[HSE06+D3] BeSiS₃ in Cmc2₁, #36: calculated band gap = 2.61 eV
[r²SCAN+rVV10] BPH₄ in Amm2, #38: density = 1.27 g/cc, decomposition energy (negative if stable) = -3 meV atom⁻¹, E_coh per atom = 3.37 eV atom⁻¹
[HSE06+D3] CuBTe2 in I-42d: volume = 20.7 Å³/atom
[r2SCAN meta-GGA] MnRuAl₃ in P4mm, #99: volume = 13.8 Å³/atom